Simulation summary

PBEsol predicts that TaBiV2O10 (Amm2) (on the lattice of TaNbV2O10) (remark: without LO-TO splitting) has a top optical phonon of 976 cm-1. rVV10 predicts that GaB2N2As (P3m1) (remark: without LO-TO splitting) has a top optical phonon of 1011 cm-1. PBEsol predicts that NaCl-type InTe (under biaxial strain of +2.4% in the (111) plane, other dimensions fixed) (remark: without LO-TO splitting) has a top optical phonon of 77 cm-1. r2SCAN predicts that Bi3 Ga1 Hf2 (P$\bar{4}$m2) (under 3 GPa pressure) (remark: without LO-TO splitting) has a top optical phonon of 178 cm-1. r2SCAN predicts that Br1 Cl3 Fr6 H2 (Cm) (under biaxial strain of +3% in the (100) plane, other dimensions fixed) (remark: without LO-TO splitting) has a top optical phonon of 505 cm-1. HSE06 gives Ag1 Pt1 Ti1 (P4/nmm) (remark: without LO-TO splitting) a top optical phonon of 268 cm-1. PBEsol predicts that ordered Cs$_{0.5}$K$_{0.25}$Rb$_{0.25}$CaSb (I4mm) (uniaxial [100] strain of -1.5%) (remark: without LO-TO splitting) has a top optical phonon of 226 cm-1. PBEsol gives L12 AuTi$_{3}$ (remark: without LO-TO splitting) a top optical phonon of 266 cm-1. PBEsol predicts that Fe1 Ga1 Si1 (F$\bar{4}$3m) (remark: without LO-TO splitting) has a top optical phonon of 293 cm-1. r2SCAN gives c-TiS$_{2}$ (remark: without LO-TO splitting) a top optical phonon of 386 cm-1. SevenNet-0+D3(BJ) (machine-learned potential) gives Sc4S3O4 (Amm2) (remark: without LO-TO splitting) a top optical phonon of 578 cm-1. r2SCAN gives F6 Ga1 Tl1 (R$\bar{3}$) (remark: without LO-TO splitting) a top optical phonon of 595 cm-1. r2SCAN predicts that P3 Sc6 Se2 Te1 (C2/m) (remark: without LO-TO splitting) has a top optical phonon of 366 cm-1. PBEsol predicts that Sn3Si7 (I-4m2) (-0.5% biaxial strain in the (001) plane) (remark: without LO-TO splitting) has a top optical phonon of 465 cm-1. MACE-MPA-0 (machine-learned potential) gives ordered Mg$_{0.5}$Zn$_{0.25}$Cd$_{0.25}$Te (I$\bar{4}$) (remark: without LO-TO splitting) a top optical phonon of 238 cm-1. PBEsol predicts that Cu2 Hf1 Pt1 (P4/mmm) (remark: without LO-TO splitting) has a top optical phonon of 190 cm-1.